PBEsol gives In$_{2}$AlPAs$_{2}$ [Imm2, no. 44] an energy of formation of -0.28 eV per atom.
HSE12 gives BaGeAs$_{2}$O$_{8}$ [C2/m, no. 12] (-0.8% (001) biaxial strain) a theoretical band gap of 5.62 eV.
PBEsol gives WTi$_{2}$Mo$_{2}$C$_{5}$ [R3m, no. 160] ((0001)-plane biaxial strain: -3.6%, cell clamped out of plane) a density of states within about 0.2 eV of the Fermi level of 0.414 states/eV per atom, an energy relative to the unstrained cell of 66.75 meV/atom and a mean in-plane stress, positive in tension of -31.81 GPa.
LDA predicts that U$_{2}$RuC$_{2}$ [I4/mmm, no. 139] has a volume of 14.0 Å³ per atom.
SevenNet-l3i5 (machine-learned potential) gives SrInGaO4 [Imma] an energy of formation of -1.97 eV per atom.
r2SCAN gives FeCoPtMn$_{5}$ [Pmm2, no. 25] a density of states within about 0.2 eV of the Fermi level of 0.992 states/eV per atom, a spin polarisation near the Fermi level of 33.07 % and a largest spin moment on one atom of 3.164 μB.
SCAN predicts that W2RuPt [P4/mmm] (on the lattice of W2RuNi) has a mean Fermi velocity of 7.584 10⁵ m/s.
PBE0 predicts that AgCu$_{2}$PTe$_{4}$ [I$\bar{4}$2m, no. 121] has a volume of 27.1 Å³ per atom.
PBEsol gives La3Ni2S6 [I4/mmm] a volume of 20.9 Å³ per atom.
PBEsol predicts that ordered In$_{0.75}$Al$_{0.25}$Sb [P2/m, no. 10] (applied [100]–[010] shear of +3.6%) has a density of states within about 0.2 eV of the Fermi level of 0.594 states/eV per atom, an energy relative to the unstrained cell of 2.542 meV/atom and a shear stress of 0.806 GPa.
PBEsol gives Ti2ZrSe2Te4 [P3m1] (-0.8% biaxial strain in the (0001) plane) a density of states within about 0.2 eV of the Fermi level of 0.642 states/eV per atom.
r²SCAN+SOC gives ZrIr$_{6}$Al [P4/mmm, no. 123] (+1% [001] uniaxial strain) a density of states within about 0.2 eV of the Fermi level of 0.786 states/eV per atom, an energy relative to the unstrained cell of 1.065 meV/atom and a uniaxial stress, positive in tension of 2.202 GPa.
r2SCAN predicts that AuLi$_{8}$ [I4/mmm, no. 139] has a density of 2.639 g/cm³, a mean distance to the nearest neighbour of 2.770 Å, a lattice constant a of 8.839 Å, a lattice constant c of 4.066 Å and a mean distance from the Li site to its 12 nearest neighbours of 2.941 Å.
r2SCAN gives TiAg$_{2}$Al$_{5}$ [I4/mmm, no. 139] a density of 5.173 g/cm³, a mean distance to the nearest neighbour of 2.755 Å, a lattice constant a of 3.934 Å, a lattice constant c of 16.53 Å and a mean distance from the Ag site to its 12 nearest neighbours of 2.861 Å.
HSE06 predicts that Ga$_{4}$NPAs$_{2}$ [P$\bar{4}$m2, no. 115] has an onset of strong absorption (10 per μm) of 2.383 eV, a reflectance at 589 nm of 29.23 %, a refractive index at 589 nm of 3.319, an extinction coefficient at 589 nm of 0.326, a refractive index at 193 nm of 2.013 and an extinction coefficient at 193 nm of 2.735.
PET-OMAD-S (machine-learned potential) gives Cs$_{2}$TlAlCl$_{6}$ [P4/mmm, no. 123] a shear modulus (Hill average) of 8.94 GPa, a Young's modulus (Hill average) of 23.30 GPa, an elastic constant C11 of 42.71 GPa, an elastic constant C12 of 10.56 GPa, an elastic constant C13 of 7.07 GPa and an elastic constant C33 of 42.53 GPa.